Computed values

Compound  Symmetry  System  Functional  Remark  Result
NH2 adsorbed on bare Ge(111), with adatoms and rest atoms (2×2)  -  coverage 0.60 per nm², intact  r2SCAN+rVV10  this method missed its lab check; the gap nearly closes, so it's sensitive to the cell and method; at best metastable, as a reacted form is lower in r2SCAN+rVV10  adsorption energy (negative if bound) -2.67 eV
substitutional nitrogen impurity (N_O) in amorphous In-Ga-Zn-O of composition In:Ga:Zn = 1:4:1  -  at an O site originally bonded to Ga at 1.85 Å, Ga at 1.91 Å, Ga at 2.01 Å  HISS  a learned potential made the glass; not checked against measurements, and a related check on crystals missed; a single hole may be bound too weakly; one site in one model; includes a lasting rearrangement of the glass  effective correlation energy U -0.92 eV
additional He atom in a-Ti37Al27C36  -  in one cell, at the highest saddle of the easiest endless path, with nearby atoms Ti 1.82, Al 2.17, Al 2.36 Å away, without zero-point energy  RPBE on rescaled r2SCAN geometries  not checked against measurements; for H in metallic glasses such barriers are mostly above the measured ones; a learned potential made the glass  activation energy of permeation (per atom, from He gas) 2.92 eV; activation energy of diffusion 1.52 eV
NO adsorbed on PF3-precovered Mo(110) with 3.6 PF3 per nm²  -  1.12 nm² cell  r2SCAN+rVV10//rev-vdW-DF2  the same calculation in rev-vdW-DF2 missed its lab check on clean surfaces  adsorption energy (negative if bound) -3.83 eV; change in adsorption energy from the clean surface (positive if weaker) 0.14 eV
shorted FeCAP made of (001)-oriented Pca21 HfO2 and W(110) electrodes  -  8 cation planes thick, bcc W strained to fit the film, abrupt single-domain model, polarization counted from cubic fluorite, with 1/2 O added and 1/2 H added for each outermost cation at its top interface, polarized toward the top interface, at the interface that the polarization points toward  r2SCAN+rVV10  not checked against measurements  areal density of contacts from the film's Hf to the electrode's W 29.3 per nm²; shortest length of contacts from the film's Hf to the electrode's W 2.90 Å; mean length of contacts from the film's Hf to the electrode's W 3.39 Å
bare RuAl(110)  -  ordered monolayer of the thiol C4H10S (R-SH → RS* + ½ H2, R = butyl)  rev-vdW-DF2  this kind of calculation missed its lab check; r2SCAN+rVV10's magnetism here may be an artefact  packing density with the lowest energy per molecule (out of 3.19, 3.99 and 5.32) 3.99 molecules/nm²
the reaction CH2OH* → CHOH* + H* on Hf/N-terminated HfN(100)  -  -  RPBE//rev-vdW-DF2  -  activation barrier from the adsorbed reactant 1.67 eV
ruthenium (0001) bearing a complete H adlayer in the fcc positions  -  C atom (in C8H21HfO4; bonded to 3 H and C; C-C 1.51 Å) of reacted Hf(OEt)4 (turned into C8H21HfO4 (with H from the slab, on Ru)), coverage 0.63 per nm²  r2SCAN on r2SCAN+rVV10 geometries  other products may be lower  Bader charge of C (ground state) -0.05 e
rutile GeO2  P42/mnm  Hg on Ge's site, charge +1, spin 1/2, about D2h symmetry, nucleus: O with 3 Ge at 1.86 to 1.89 Å, 4.38 Å from the atom with the most spin, mean of 2 alike  HSE06  -  isotropic ¹⁷O hyperfine coupling a -12.5 MHz; axial ¹⁷O hyperfine coupling b (A∥ = a + 2b) -7.23 MHz; quadrupole coupling eQVzz/h of ¹⁷O 8.14 MHz; field-gradient asymmetry η 0.12; net spin on the atom (in its Voronoi cell) 0.039 electrons; net s spin on the atom (in its PAW sphere) 0.002 electrons
4H-SiC  -  gallium–phosphorus complex (Ga(Si)–P(Si)), 4H polytype, charge 0, on the Si site with 4 C at 1.89 to 1.90 Å and the Si site with 4 C at 1.88 to 1.89 Å, atom: P with 4 C at 1.78 to 1.83 Å, part of the defect  r2SCAN  -  Bader charge of P (ground state) 2.42 e
monoclinic ZrO2  P21/c  Al on Zr's site next to F on O's site, charge +1, spin 1/2, on the O site with 3 Zr at a mean 2.09 Å, about C1 symmetry, nucleus: Zr with 7 O at 2.03 to 2.32 Å, 2.13 Å from the atom with the most spin  DD-PBE0 on HSE06 geometries  a lower, rearranged state exists  quadrupole coupling eQVzz/h of ⁹¹Zr -28.5 MHz; net spin on the atom (in its Voronoi cell) -0.017 electrons
aqueous cleavage of the Si-O bond of SiF-O at a corner of the prism Si6O9, on the edge between its two triangles, whose other corners bear H (a cluster model of SiO2) by HF  -  3 further explicit waters, etchant at 1 mol/L, associative path  LC-ωPBE-D3(BJ)/SMD//B3LYP-D4  this method missed its lab check  Gibbs energy of the reactant complex relative to the separated reactants (25 °C) 26.7 kJ/mol; Gibbs energy of the first transition state relative to the separated reactants (Si-F forms and H transfer, 25 °C) 47.7 kJ/mol; Gibbs energy of the first intermediate relative to the separated reactants (adduct, 25 °C) 29.9 kJ/mol; Gibbs energy of the second transition state relative to the separated reactants (Si-O forms, 25 °C) 51.0 kJ/mol; Gibbs energy of the second intermediate relative to the separated reactants (adduct, 25 °C) 49.4 kJ/mol; Gibbs energy of the third intermediate relative to the separated reactants (adduct, 25 °C) 42.0 kJ/mol